crystal	space group	functional	volume per atom [Å³ per atom]
CrNiRh	Cmmm	DFT (r2SCAN)	12
BCr₃	Pm3̄n	DFT (r2SCAN)	10
AgF₄Li₂	C2/c	DFT (r2SCAN)	11
N₄P₂U₃Zr	P3̄m1	DFT (r2SCAN)	16